Calculated properties

compound & system & theory & computed height of the onset of absorption above the band gap with spin-orbit coupling [eV] & refractive index at 589 nm with spin-orbit coupling & birefringence at 589 nm with spin-orbit coupling \\
\hline
orthorhombic VBiO4 & gap: HSE06, wavelength: 589, thickness: 500 & an independent-particle absorption spectrum with spin-orbit coupling (r²SCAN, with HSE06's shift) & 0.00 & 2.53 & 0.081 \\